Li5HfNAs2 in P4/mmm by MACE-MPA-0 (machine-learned potential) (remark: without LO-TO splitting) → highest-frequency Γ mode without LO–TO splitting 569 cm⁻¹
ZrHf2Si2Ge in Cmmm, under 15 GPa pressure by DFT-r2SCAN → mean atomic volume 16.2 A^3/atom
MgSiN2 in R3m by MACE-MPA-0 (machine-learned potential) → formation energy from the elements -0.88 eV per atom
VReS4 in P-6m2, under 2 GPa pressure by rev-vdW-DF2 → unit-cell edge length a 3.135 Å, unit-cell parameter c 11.44 Å, density ρ 6.230 g/cm^3, mean distance to the closest neighbouring atom 2.367 Å, avg. NN distance at the V site (6 neighbors) 2.333 Å